Computed values

ZnHg2BeTe4 in R3m by MACE-MPA-0 (machine-learned potential) → E_form -0.24 eV/atom
Cd4OS3 in Pmn2_1, uniaxial [100] strain of -1.5% by SevenNet-l3i5 (machine-learned potential) → ΔE vs. the undeformed cell 0.763 meV/atom, axial stress under uniaxial loading (tensile positive) -0.691 GPa
ScKS2 in P6_3/mmc by LDA (remark: without LO-TO splitting) → highest optical phonon frequency at Γ 375 cm-1
theta-CuAl2 in I4/mcm, (100) in-plane biaxial strain of +2.4% by PBEsol+D3(BJ) → electronic density of states near the Fermi level (within about 0.2 eV) 0.345 states/eV per atom